When HfZrTaO6 (space group Cmcm, orthorhombic) is calculated with SevenNet-0 (machine-learned potential), the volume per atom is 10.9 A^3/atom.
We ran r2SCAN+rVV10 on TaSn2Pt2Se10 (space group P-3m1, trigonal) (+1.6% [1-100] uniaxial strain) and found that its theoretical electronic band gap is 0.00 eV.